* SiC (P-4m2, No. 115): optB86b-vdW DOS near E_F (about ±0.2 eV) 0.244 states/eV per atom
* Ag2F3 (R-3c, No. 167), input structure in space group R-3: DFT-r2SCAN (remark: doubtful) unit cell dimension c 13.72 angstrom
* YHfPt2 (P4/mmm, No. 123): SOGGA (remark: doubtful) DOS near E_F (about ±0.2 eV) 0.749 states/eV per atom
* CaBi2O6 (P-31m, No. 162), -0.5% biaxial strain parallel to (10-10): PET-MAD-S 1.6+D3(BJ) (machine-learned potential) volume 14.5 Å3/atom
* Hg2Zn2SeTe3 (P-4m2, No. 115): DFT-PBEsol volume 29.6 Å3/atom
* Cr3As2O8 (P-1, No. 2): DFT-r2SCAN (remark: not the ground state) enthalpy of formation -1.61 eV atom⁻¹
* Pb3Sn2ZnS6 (C2/m, No. 12): PET-OMAD-S (machine-learned potential) lowest zone-center optical phonon frequency (negative if imaginary) -90.97 1/cm
* Nb6GaCo (Pm-3, No. 200): SCAN net spin moment 0.15 μ_B/atom